First-principles data

- ordered GaSe0.875S0.125 in Cm, no. 8: GLLB-SC calculated E_gap 1.6 eV